Formula  Case  Functional  Remark  Length of the new H-C bond in the product [Å]  Length of the new Mo-H bond in the product [Å]
amorphous Si3N4 with 4.3 NH2 and 4.3 NH per nm², carrying the product of Mo(PhEt)2 → Mo(PhEt)* + PhEt  reaction Mo(PhEt)* + H2 → MoH(PhEt·H)*, simulation cell cross-section 1.16 nm²  r2SCAN+rVV10  its edge-sharing tetrahedra may be unusually reactive; one patch of a glass that a learned potential made; other bonds change too; the path runs on past a lower product; the precursor's own reaction is doubtful; the reference surface relaxed to a lower form; the slab has a lower form  1.10  1.72